Calculated properties

We ran Boltzmann equation in r2SCAN+rVV10 on ZnSnN2 [Pmc21] (temperature: 300) and found that its direction-averaged lattice thermal conductivity κ$_{L}$ at 300 K from dispersion-corrected r2SCAN is 56.3 W/m·K, its minimum over directions of the lattice thermal conductivity κ$_{l}$ at 300 K from r2SCAN Boltzmann transport is 49.11 W/m·K, its highest-to-lowest directional ratio of lattice thermal conductivity κ$_{l}$ at 300 K obtained by solving the BTE with r2SCAN force constants is 1.33, its r2SCAN Boltzmann-equation mean phonon linewidth relative to frequency at 300 K is 0.37 % and its relative coherence contribution to the lattice thermal conductivity at 300 K (BTE, r2SCAN) is 0.16 %.

When CdAl$_{2}$SiN$_{4}$ [Pmn2$_{1}$, no. 31] (temperature: 300) is calculated with Boltzmann equation in r2SCAN+rVV10, the direction-averaged lattice thermal conductivity κ$_{L}$ at 300 K from dispersion-corrected r2SCAN is 54.2 W/m·K, the minimum over directions of the lattice thermal conductivity κ$_{l}$ at 300 K from r2SCAN Boltzmann transport is 46.51 W/m·K, the highest-to-lowest directional ratio of lattice thermal conductivity κ$_{l}$ at 300 K obtained by solving the BTE with r2SCAN force constants is 1.32, the r2SCAN Boltzmann-equation mean phonon linewidth relative to frequency at 300 K is 0.42 % and the relative coherence contribution to the lattice thermal conductivity at 300 K (BTE, r2SCAN) is 0.35 %.